DFT results

EV93 gives Pb2Mg3S4Se (R3m) (remark: doubtful) a hole eff. mass (directional harmonic avg.) of 2.856 m_0. LDA gives N (P63/mmc) (+2% biaxial strain in the (0001) plane, other dimensions held) a hole eff. mass (directional harmonic avg.) of 2.503 m_0, a strain energy of -0.481 meV/atom and a mean in-plane stress (negative in compression) of 0.181 GPa. mTASK predicts that Pb4CdSe2Te3 (I4mm) has a hole eff. mass (directional harmonic avg.) of 0.216 m_0. r2SCAN predicts that Ca2NbN3 (C2/c) (-3% biaxial strain in the (010) plane) has a hole eff. mass (directional harmonic avg.) of 1.571 m_0, a strain energy of 15.57 meV/atom and a mean in-plane stress (negative in compression) of -5.074 GPa. PBEsol gives rhombohedral RbPbCl3 (rubidium lead trichloride) (R-3c) (on the lattice of RbPbBr3) a hole eff. mass (directional harmonic avg.) of 0.328 m_0. r²SCAN+D3(BJ)-ATM gives orthorhombic C2H6IAs (Pbca) (remark: doubtful) a hole eff. mass (directional harmonic avg.) of 4.477 m_0. r²SCAN+SOC gives monoclinic Mo3Se2S2Te2 (Cm) (at 3 GPa) a hole eff. mass (directional harmonic avg.) of 0.848 m_0. LDA gives trigonal Pb2BaTe3 (P-3m1) (+1% biaxial strain in the (0001) plane, other dimensions held) a hole eff. mass (directional harmonic avg.) of 0.327 m_0 and an optical transition energy (median) of 2.683 eV. BEEF-vdW predicts that cubic Rb3SbTe4 (I-43m) has a hole eff. mass (directional harmonic avg.) of 1.238 m_0, a C11 of 18.80 GPa, a C12 of 4.29 GPa and a C44 of 0.28 GPa. SCAN predicts that monoclinic ZrMgLiNaSe4 (P2/m) (-0.5% uniaxial strain along [100]) has a hole eff. mass (directional harmonic avg.) of 0.486 m_0. r2SCAN gives trigonal InCaNaF6 (P3) (remark: doubtful) a hole eff. mass (directional harmonic avg.) of 6.179 m_0. PBEsol predicts that monoclinic Pb6S5Se (C2/m) (remark: doubtful) has a hole eff. mass (directional harmonic avg.) of 0.118 m_0. r²SCAN+D3(BJ) predicts that PF3 (P63) (at 3 GPa) (remark: doubtful) has a hole eff. mass (directional harmonic avg.) of 7.170 m_0. r²SCAN+D3(BJ) predicts that LaBr3 (R-3) (on the lattice of YBr3) has a hole eff. mass (directional harmonic avg.) of 1.222 m_0, an arithmetic mean of the Voigt and Reuss shear moduli of 4.64 GPa, a VRH Young's modulus of 12.76 GPa, a C11 of 28.07 GPa and a C12 of 20.34 GPa. MN15-L predicts that tetragonal B5H9 (nido-pentaborane) (I4mm) (remark: doubtful) has a hole eff. mass (directional harmonic avg.) of 2.020 m_0. r2SCAN gives orthorhombic ZrHf3O8 (Cmmm) (remark: doubtful) a hole eff. mass (directional harmonic avg.) of 0.771 m_0. PBEsol predicts that cubic NbSnBaNaO6 (F-43m) (remark: doubtful) has a hole eff. mass (directional harmonic avg.) of 1.402 m_0. PBEsol gives rhombohedral BeRb4AsP (R3m) a hole eff. mass (directional harmonic avg.) of 1.664 m_0. r2SCAN gives cubic CaO2 (calcium peroxide) (Pa-3) a hole eff. mass (directional harmonic avg.) of 1.968 m_0. r2SCAN gives orthorhombic MoTa2O8 (Cmm2) (at 5 GPa) a hole eff. mass (directional harmonic avg.) of 2.338 m_0. optPBE-vdW predicts that tetragonal PbSnBe2P4 (I-4) (remark: doubtful: the gap is so narrow that the bands may be inverted) has a hole eff. mass (directional harmonic avg.) of 0.183 m_0. PBEsol predicts that Mg3HgZn2S6 (Cm) has a hole eff. mass (directional harmonic avg.) of 0.584 m_0. r2SCAN predicts that tetragonal TlNa2PTe4 (I-42m) has a hole eff. mass (directional harmonic avg.) of 0.695 m_0. r²SCAN+rVV10 gives rhombohedral LuCsCl2Br2 (R3m) (at 2 GPa) a hole eff. mass (directional harmonic avg.) of 1.466 m_0. PBEsol gives β-tridymite silicon dioxide (remark: doubtful) a hole eff. mass (directional harmonic avg.) of 1.458 m_0. r²SCAN+rVV10 predicts that SiH4 (C2/c) (at 2 GPa) has a hole eff. mass (directional harmonic avg.) of 1.027 m_0. r2SCAN gives monoclinic IrN2 (iridium pernitride) (P21/c) (-0.5% uniaxial strain along [010]) a hole eff. mass (directional harmonic avg.) of 0.391 m_0, a strain energy of 0.650 meV/atom and a σ (uniaxial, tension positive) of -4.213 GPa. r²SCAN+D3(BJ) predicts that monoclinic C2Cl6Se (P21/m) (at 3 GPa) has a hole eff. mass (directional harmonic avg.) of 1.322 m_0. PBEsol gives monoclinic Ta2S5 (C2/c) a hole eff. mass (directional harmonic avg.) of 0.232 m_0. r²SCAN+D3(BJ)-ATM predicts that monoclinic C7H4I2Se (P21/m) (on the lattice of C7H4Br2Se) (remark: doubtful) has a hole eff. mass (directional harmonic avg.) of 1.220 m_0. PBEsol gives Pb6CdSTe6 (R3m) a hole eff. mass (directional harmonic avg.) of 0.173 m_0. PBEsol predicts that SrCa3Po4 (Pm-3m) has a hole eff. mass (directional harmonic avg.) of 0.214 m_0 and an optical transition energy (median) of 4.152 eV.